Calculated properties

Task: estimate the r²SCAN result for a Zn atom (bonded to 3 O at 1.84 to 1.90 Å) in amorphous 1:3:6 indium-gallium-zinc oxide (quenched sample no. 7, free of defects) (remark: such values missed their lab check; a learned potential made the glass).
Answer: zinc-67 quadrupolar coupling C_Q 60.0 MHz and quadrupolar asymmetry parameter η$_Q$ 0.19

Q: What does r²SCAN give for a Zn atom (bonded to 4 O at 1.86 to 2.09 Å) in amorphous 1:1:2 indium-gallium-zinc oxide (quenched sample no. 7, free of defects) (remark: such values missed their lab check; a learned potential made the glass)?
A: The zinc-67 quadrupolar coupling C_Q is -29.3 MHz and the quadrupolar asymmetry parameter η$_Q$ is 0.57.